Computed values

According to harmonic transition-state theory on rev-vdW-DF2, the decomposition of surface-bound RuOF4 to surface-bound RuOF3 and F on Ru(0001) with 7.9 coadsorbed NH per nm² (1.02 nm² cell) (remark: this method missed its lab check on clean surfaces' barriers; the barrier may be too high, as the path starts above the reactants' lowest state; the layer rearranges into a higher form than its reference, and a lower one may exist; may be too fast, as any rise to the separated fragments isn't counted) has a log10 of the unblocked reaction probability per gas-surface encounter at 300 °C (no blocking by the layer) of 0.0. At the harmonic transition-state theory on rev-vdW-DF2 level, CH3CH(CH3)OH* decomposition to CH3CH(CH3)O* + H* over Mo(110) in the presence of coadsorbed ethylcyclopentadienyl (EtCp) at 2.3 nm⁻² (1.75 nm² cell) (remark: this method missed its lab check on clean surfaces' barriers; any barrier to entering the layer is left out; may be too fast, as any rise to the separated fragments isn't counted) shows a log10 of the unblocked reaction probability per gas-surface encounter at 300 °C (no blocking by the layer) of -0.6. According to harmonic transition-state theory on rev-vdW-DF2, the reaction Ir(MeCp)(chd)* → Ir(cyclo[C(CH2)CHCHCHCH])(chd)* + H* on Ir(211) precovered with 1.6 (MeCp) per nm² (1.82 nm² cell, chd: 1,3-cyclohexadiene) (remark: this method missed its lab check on clean surfaces' barriers; may be too fast, as any rise to the separated fragments isn't counted) has a log10 of the unblocked reaction probability per gas-surface encounter at 300 °C (no blocking by the layer) of 0.0.